Computed values

According to DFT-r2SCAN, GaSiCN (No. 156) has a ΔH_f of -0.56 eV/atom.

According to DFT-PBEsol, Al4NP2As (No. 25) (under uniaxial strain of -1% in the [001] direction) has a cell volume per atom of 17.8 Å^3/atom.

At the rVV10 level, SrOBr (No. 12) (remark: doubtful) shows an electron effective mass m* of 1.66 m_e.

According to r²SCANh+SOC, Sr4SSe3 (Pmmm) has a computed band gap E_g of 3.13 eV.

At the DFT (LDA) level, Ca4AsSeSCl (No. 119) shows an isotropic aggregate V_S of 3.318 km s⁻¹ and a θ_D from the mean sound velocity of 380.4 K.

According to DFT (LDA), Li2H4O2BrI (No. 25) (remark: doubtful) has a directional harmonic mean hole mass ⟨1/m_h*⟩⁻¹ of 0.689 m_e.

At the r²SCAN+D4 level, Rb2Ca2SbBi (P4mm) (-1.5% uniaxial strain along [100]) shows a lowest zone-center optical phonon frequency (negative if imaginary) of 46.86 cm^-1, an average ε_∞ of 5.719 and a zero-frequency electronic refractive index (directional average) of 2.391.

At the DFT-PBEsol level, intermetallic SrMg2Sn2 (No. 139) shows a calculated density of 4.392 g/cm^3, an average distance from each atom to its closest neighbor of 3.024 angstrom, a lattice parameter a of 4.873 angstrom, a unit-cell parameter c of 11.90 angstrom and an avg. NN distance at the Sn site (4 neighbors) of 2.901 angstrom.

According to rVV10, 6H-CdI2 (No. 156) (remark: without LO-TO splitting) has a highest optical phonon frequency at Γ of 141 cm^-1.

At the DFT (LDA) level, 3R-MoS2 (R3m) (+2% uniaxial strain along [1-100]) shows an energy relative to the unstrained structure of 4.646 meV atom⁻¹ and a uniaxial tensile stress (negative in compression) of 4.388 GPa.

According to DFT-r2SCAN, Ni2InSn (P4/mmm) has a resistivity ρ at 300 K of 22.2 μΩ·cm.

At the DFT-HSE06 level, VTaC (P21/m) (on the lattice of TiTaC) shows a computed band gap E_g of 0.00 eV.